Simulation summary

the reaction Al(acac)* → Al* + acac* on Al/Ir-terminated IrAl(110), acac: acetylacetonate | optB88-vdW//rev-vdW-DF2 (remark: the same calculation in rev-vdW-DF2 missed its lab check) | ETS − EIS, with the adsorbed reactant as initial state 2.50 eV
Cl adsorbed on clean Si(100)-p(2×2) with tilted dimers, 13.5 atoms/nm², removal of one surface atom as SiCl2(g), 1.18 nm² surface cell | r2SCAN+rVV10 (remark: not checked against measurements; a rebuilt layer, which a real surface needn't reach; an upper bound) | lowest-energy removal cost among the sites examined, any ligands taken off the surface 1.81 eV
AlMeCl2 adsorbed on α-cristobalite SiO2(101) with 4.9 single silanols per nm², undissociated, 0.61 molecules/nm² | ωB97M-V//r2SCAN+rVV10 (remark: the same calculation in r2SCAN+rVV10 missed its lab check; counts from the monomer, though the vapour can be largely dimers) | adsorption energy E_ads (negative = exothermic) -1.58 eV
CH3CH2CH on Rh(211) | r2SCAN+rVV10//rev-vdW-DF2 (remark: the same calculation in rev-vdW-DF2 missed its lab check; the slab's lower magnetic state isn't used) | E_form using CH4 gas and H2 gas as references 1.59 eV
gaseous ZnMe2(NH3)⁺, doublet, cation of: amminedimethylzinc | ωB97X-D3(BJ) | q_Hirshfeld(Zn) 0.56 e | least positive Hirshfeld group charge among the methyl ligands -0.07 e | maximum Hirshfeld charge on a single methyl ligand 0.14 e | ammine ligand charge (Hirshfeld) 0.36 e | integrated spin density on the Zn atom (Hirshfeld partitioning) 0.13 | min. Hirshfeld spin pop., single CH3 ligand 0.18
clean α-Al2O3(0001), surface Al atom (bonded to 3 O, and to O of the adsorbate; 0.5 Å above the adsorbate-free surface's top heavy atom) beside reacted acetylacetone (enol) (split into C5H7O2 (on Al) and H (on O)), adsorbed at an areal density of 0.73/nm² | r2SCAN on r2SCAN+rVV10 geometries (remark: other products may be lower) | ground-state Bader charge of Al 2.49 e | net Bader charge of the core-ionized aluminum atom, core-hole charge included 2.98 e
GaN, defect pair of substitutional silicon on the gallium site and hydrogen in an interstitial position, charge 0, atom: N with 1 Si at 1.82 Å and 3 Ga at 1.95 to 2.02 Å, 1.8 Å from the defect | r2SCAN ΔSCF (remark: such values missed their lab check) | binding-energy shift of the N 1s photoemission peak from its position in the defect-free material 0.07 eV | N 1s initial-state CLS vs. defect-free bulk -0.01 eV | final-state contribution to the N 1s core-level shift relative to the perfect crystal 0.08 eV
Sc-substituted wurtzite AlN (37.5% cation-site substitution), fully relaxed, single Al30Sc18N48 SQS, single domain | DFT (r2SCAN) | piezoelectric charge constant d33 24.8 pm/V | piezoelectric charge constant d31 -9.0 pm/V | piezoelectric charge constant d15 -2.3 pm/V | d33,f of a substrate-clamped film along the c axis 12.53 pm/V
formation of the [Ni(C2O4)(OH)(H2O)3]⁻ anion by H⁺ release from aqueous [Ni(C2O4)(H2O)4], ligand, in any protonation state: oxalate | PBE0-D3(BJ)/SMD//B3LYP-D4 with no outer waters and a literature proton hydration energy (remark: the same calculation in ωB97M-V/SMD missed its lab check; the method's mean absolute error on like measurements is 4.1 log units) | ionisation constant pKa at 25 °C 14.4
C2H2(ads) → CHC(ads) + H(ads) on the Ni(111) surface | optB88-vdW//rev-vdW-DF2 (remark: the same calculation in rev-vdW-DF2 missed its lab check) | ETS − EIS, with the adsorbed reactant as initial state 1.17 eV | saddle-point energy with respect to the gaseous reactant -1.48 eV
protonation of adsorbed acac by CH3OH* to form Hacac* and CH3O* on Ir(111), Hacac: acetylacetone (enol), acac: acetylacetonate | harmonic transition-state theory on rev-vdW-DF2 (remark: this method missed its lab check on barriers) | log10 k_fwd (s⁻¹ per site, unit coverages) at 200 °C 9.8 | log10 k_fwd (s⁻¹ per site, unit coverages) at 300 °C 10.4 | log10 k_fwd (s⁻¹ per site, unit coverages) at 400 °C 10.8
bare tungsten(110), reaction [C2H3O2]* + Ru(EtCp)2 → EtCp* + [C2H3O2]Ru(EtCp)* (Ru(EtCp)2 = bis(ethylcyclopentadienyl)ruthenium) at a full inhibitor layer of acetic acid (bound by AcOH → C2H3O2* + ½ H2; 7.4 per nm²), less one molecule per cell,, at a gas pressure of 10 Pa, in a 1.48 nm² simulation cell | transition-state theory on optB88-vdW//r2SCAN+rVV10 (remark: not checked against measurements; from a constrained structure, not a true saddle; the final products' energy is unknown; with estimated vibrations) | log10(r_net / s⁻¹) per site at 150 °C, competing reactions neglected -75.4 | log10(r_net / s⁻¹) per site at 250 °C, competing reactions neglected -61.3 | log10(r_net / s⁻¹) per site at 350 °C, competing reactions neglected -51.7
parallel bilayer of CdI2-type PbCl2 on InSe in AbbA BcA stacking, anion positions in capital letters, lowest plane first, strained to remove the lattice mismatch | rev-vdW-DF2 (remark: not checked against measurements; sensitive to the choice of valence shells) | perpendicular distance between facing atomic planes of neighbouring layers 2.980 angstrom
InGaZnO4 with an amorphous structure, In atom (neighbours O at 2.12, 2.19, 2.20, 2.21 and 2.26 Å; H at 2.06 Å; nearest metal In at 3.22 Å; 2.06 Å from the defect) at interstitial H (charge -1; as H on metal; nearest metals In at 2.1 Å, In at 2.1 Å, Zn at 2.7 Å, Ga at 2.7 Å and In at 2.7 Å) | LAK on r2SCAN geometries (remark: such values missed their lab check, which had only other elements; a learned potential made the glass; usually not the lowest form at this charge; the sign means little, as η is near 1) | ¹¹⁵In quadrupolar coupling constant C_Q 135 MHz | EFG asymmetry parameter η 0.96
gaseous InF3(py), name: trifluoro(pyridine)indium | binary-encounter-Bethe (BEB) theory on Hartree-Fock orbitals with an ωB97M-V threshold (remark: not checked against measurements) | electron-impact total ionization cross section (TICS) at 12 eV 0.110 Å² | electron-impact total ionization cross section (TICS) at 15 eV 0.732 Å² | electron-impact total ionization cross section (TICS) at 20 eV 3.25 Å² | electron-impact total ionization cross section (TICS) at 30 eV 8.28 Å² | electron-impact total ionization cross section (TICS) at 50 eV 13.8 Å² | electron-impact total ionization cross section (TICS) at 70 eV 15.8 Å²
bare tantalum(110), reaction MoOCl4 → MoCl4* + O*, 1.23 nm² supercell | optB88-vdW//r2SCAN+rVV10 (remark: not checked against measurements) | reaction energy before product desorption, relative to the separated reactants -7.96 eV
one Cr atom on free-standing pristine monolayer 1H-NbS2 | r2SCAN+rVV10 on rev-vdW-DF2 geometries (remark: this method missed its lab check; noisy, as this method makes the sheet falsely magnetic) | binding energy at the most stable site, relative to the free atom (positive = bound) 3.41 eV | ETS − E_free atom for penetration through the sheet 0.14 eV
dissociative electron ionisation of an isolated MnH(CO)2 molecule into Mn(CO)2⁺, atomic hydrogen and 2 outgoing electrons | PBE0-D3(BJ)//ωB97X-D3(BJ) (remark: not checked against measurements; a ground state's spin is unsure) | 0 K thermochemical threshold energy 8.92 eV
N-terminated rock-salt TaN(111) / C54 TiSi2(001) junction, lowermost crystal listed first, lattice-matched at 7:3 surface cells with up to 0.3% strain, close-packed rows rotated in plane by 18° from the preceding crystal's, axes a, b, c in order of increasing length | DFT (PBEsol) (remark: the same calculation in r2SCAN missed its lab check; an idealized interface) | W_adh for TaN (bottom)/TiSi2 (top) 1.75 J/m2
the gas-phase dissociative electron attachment e⁻ + BCl2(OSiMe3) → BCl2⁻ + OSiMe3 | PBE0-D3(BJ)//ωB97X-D3(BJ) (remark: not checked against measurements) | 0 K thermochemical threshold energy 5.13 eV
reaction Co(Cp)* + H* → Co* + CpH* on Al/Co-terminated CoAl(110) | harmonic transition-state theory on optB88-vdW//rev-vdW-DF2 (remark: the same calculation in rev-vdW-DF2 missed its lab check on barriers; the program warned about an electronic state; the saddle is only one stage's, and another may be higher; the barrier may be too low, as DFT didn't follow the whole path; DFT didn't follow the whole path) | log10(k_rev/s⁻¹) at 300 °C, per site at unit coverages 4.7
cubic CaF2, substitutional antimony on the calcium site | DFT (r2SCAN) (remark: a lower state may be missing; this charge state isn't settled) | Sb local moment for q = -4 (PAW sphere) 0.35 Bohr magnetons
amorphous Ga-Zn mixed oxide with a molar Ga-to-Zn ratio of 1:1, Zn atom (bonded to 4 O; 3.61 Å from the defect) at interstitial H (charge -1; as a hydroxyl; nearest metals Zn at 2.3 Å, Ga at 2.3 Å, Ga at 2.5 Å, Ga at 3.2 Å and Zn at 3.3 Å) | HSE06 on r2SCAN geometries (remark: such values missed their lab check; a learned potential made the glass; it may ionize in a larger cell; metals trap two of the electrons, and in HSE06 such forms are almost never as stable as charge +1; includes a lasting rearrangement of the glass; the sign means little, as η is near 1) | ⁶⁷Zn quadrupolar coupling constant C_Q -41.2 MHz
second intermediate in the aqueous cleavage of the Si-N bond of Si(NH2)2F-NHSiH3 (a cluster model of silicon nitride) by acetic acid, 3 further explicit waters, etchant at 1 mol/L, associative path; at this point: adduct | B3LYP-D4/C-PCM | d(Si–N) for the bond to the leaving group 1.733 angstrom | d(Si–O) of the new bond 1.691 angstrom | ∠(new bond, bond to LG) 119 deg